Compound  Space group  System  Method  Remark  Energy relative to the P31c phase [meV atom⁻¹]
β-silicon nitride  P6₃/m  started as P63  PBE+D3(BJ)  doubtful: it includes the strain energy of another functional's geometry  -4.01